First-principles data

DFT (PBEsol) run on ordered Sr0.5Ca0.5Pd2P2 [Cmmm] finished: average distance between Ca and its 16 nearest neighbours = 3.162 Å